First-principles data

crystal; symmetry; theory; remark; energy of mixing from V5B2Si and V5B2Pb in the I4/mcm structure [meV/atom]
tetragonal V10B4PbSi; #97; DFT-LDA; doubtful: it includes the strain energy of another functional's geometry; 21.65